DFT results

Compound  Symmetry  Theory  Volume [Å³/atom]
Hf2CuGa5  P4/mmm  r2SCAN  16.1
cubic CoCuBe6  Fm-3m  r2SCAN  8.6